ThP2S6 (space group P42/m), (101) surface, 11.3 Å film by r2SCAN => EA 4.25 eV
wolframite-type iron vanadate(001), 7.1 Å film by PBEsol (remark: not the ground state) => EA 5.90 eV
monoclinic BaInTaO5(110) (space group C2/c, #15), 11.0 Å film by r2SCAN => EA 2.34 eV
BaCaSn, (001) film, about 10 Å thick by HISS => EA 1.91 eV
RbGeSbBr6 (space group P312), (11-20) surface, 10.8 Å film by rev-vdW-DF2 => EA 4.19 eV
tetragonal Ge2Si(101) (space group I41/amd, #141), 7.7 Å film, hydrogen-capped by LDA => EA 3.47 eV
SrGeF6 (space group Fm-3m), (110) surface, 14.9 Å film by r2SCAN-L => EA 2.69 eV
monoclinic K2TeSe3(001) (space group P21/c, #14), 12.5 Å film by GAM => EA 3.26 eV
trigonal Pb2SnS2Te(11-20) (space group P-3m1, #164), 4.3 Å film by HSEsol => EA 3.22 eV
tetragonal Cs3Ag2Cl3Br2(100) (space group I4/mmm, #139), 10.2 Å film by PBEsol => EA 2.80 eV
tetragonal BaMgAsF(100) (space group P4/nmm, #129), 10.9 Å film by N12-SX => EA 1.98 eV
monoclinic YO2(010) (space group C2/m, #12), 5.6 Å film by LDA => EA 1.79 eV
trigonal CsHgTlCl6(11-20) (space group P312, #149), 3.4 Å film by HSE06 => EA 3.74 eV
rhombohedral CuBiS2(11-20) (space group R-3m, #166), 10.4 Å film by HSE06 => EA 4.01 eV
Li2TlCl3, (010) film, about 8 Å thick (on the ordered crystal's own axes) by r2SCAN => EA 2.82 eV
orthorhombic Fr2Se3(110) (space group Cmc21, #36), 13.0 Å film by HSE06 => EA 2.19 eV
orthorhombic mercury sulfide(100) (space group Pmmn, #59), 4.2 Å film by SCAN+rVV10 => EA 4.33 eV
TeSe2 (space group C2), sheet, 2 layers by r2SCAN+D3(BJ)+SOC => EA 3.89 eV
orthorhombic bismuth oxysulfide(100) (space group Pnnm, #58), 3.8 Å film by SOGGA => EA 3.27 eV
trigonal TiMo2SiC4(11-20) (space group P3m1, #156), 5.0 Å film by r2SCAN => EA 4.04 eV
tetragonal K3In2Br5(110) (space group I4/mmm, #139), 6.5 Å film by PBEsol => EA 1.99 eV
monoclinic Ca2CrNbO6(010) (space group P21/c, #14), 8.2 Å film by PBEsol (remark: not the ground state) => EA 3.78 eV
monoclinic aluminum thiophosphate (space group C2/m, #12), nanosheet, 2 layers by BLYP+D3 => EA 3.38 eV
orthorhombic In3Al2P4As(010) (space group Imm2, #44), 8.1 Å film by HSE06 => EA 3.92 eV
stannite Ag2CdGeSe4 (space group I-42m), (100) surface, 14.7 Å film by PBEsol => EA 5.20 eV
tetragonal YOCl (space group P4/nmm), (100) surface, 5.8 Å film by LDA => EA 2.56 eV
hexagonal barium oxide(10-10) (space group P63/mmc, #194), 15.6 Å film by HSE06 => EA 0.85 eV; vs experimental value: BaO (Fm-3m): electron affinity 0.57 eV
tetragonal rubidium perrhenate(001) (space group I41/a, #88), 6.5 Å film by HSE06 => EA 2.57 eV
BaAuSbSe3 (space group P21/m), (010) surface, 8.1 Å film by PBEsol => EA 3.83 eV
KMg2Cd2As3 (space group R-3m), (11-20) surface, 8.8 Å film by PBEsol => EA 3.54 eV
CsAgCl2 (space group Cmcm), (001) surface, 11.1 Å film by r2SCAN => EA 2.40 eV
monoclinic Ga4AlP3Sb2(010) (space group Cm, #8), 4.0 Å film by LDA => EA 3.85 eV